Task: estimate the r2SCAN result for Rh2Si on BeTe(110).
Answer: interfacial energy 1.07 J/m2

Task: estimate the r2SCAN result for HfSi2 on Ge(110).
Answer: interfacial energy 0.840 J/m2

Task: estimate the r2SCAN result for Cd on AlP(110).
Answer: interfacial energy 0.907 J/m2

Task: estimate the r2SCAN result for Zr on AlAs(001).
Answer: interfacial energy -1.30 J/m2

Task: estimate the r2SCAN result for ZrSi on AlAs(001).
Answer: interfacial energy 0.943 J/m2

Task: estimate the r2SCAN result for TaGe2 on Ge(110).
Answer: interfacial energy 1.04 J/m2

Task: estimate the r2SCAN result for PtSi on AlGaAs2(110).
Answer: interfacial energy 0.811 J/m2

Q: What does r2SCAN give for Mg on Si(111)?
A: The interfacial energy is 0.419 J/m2.

Task: estimate the r2SCAN result for W on InP(110).
Answer: interfacial energy 1.79 J/m2

Task: estimate the r2SCAN result for NiAl on In2AsP(001).
Answer: interfacial energy 1.18 J/m2

Task: estimate the r2SCAN result for Tb on AlGaSb2(110).
Answer: interfacial energy -2.21 J/m2

Q: What does r2SCAN give for Cd on CdSe(0001)?
A: The interfacial energy is 0.325 J/m2.

Q: What does r2SCAN give for TiN on ZnTe(001)?
A: The interfacial energy is 1.50 J/m2.

Q: What does r2SCAN give for V on AlP(001)?
A: The interfacial energy is -0.00895 J/m2.

Q: What does r2SCAN give for Al on AlSb(110)?
A: The interfacial energy is 1.01 J/m2.

Task: estimate the r2SCAN result for Ti3SiC2 on AlAs(001).
Answer: interfacial energy -0.580 J/m2

Task: estimate the r2SCAN result for RhGe on Si(110).
Answer: interfacial energy -0.0159 J/m2

Q: What does r2SCAN give for K on GaAs(001)?
A: The interfacial energy is -0.234 J/m2.

Task: estimate the r2SCAN result for Au on GaP(001).
Answer: interfacial energy 0.661 J/m2

Q: What does r2SCAN give for Sn on InGaAs2(001)?
A: The interfacial energy is 0.455 J/m2.

Q: What does r2SCAN give for Ni3Ge on Si(110)?
A: The interfacial energy is 0.324 J/m2.

Task: estimate the r2SCAN result for ZrN on BeTe(110).
Answer: interfacial energy 1.43 J/m2

Q: What does r2SCAN give for IrSi on InAs(001)?
A: The interfacial energy is 1.01 J/m2.

Q: What does r2SCAN give for Ni2Si on Si(001), with segregated Te?
A: The interfacial energy is 1.28 J/m2.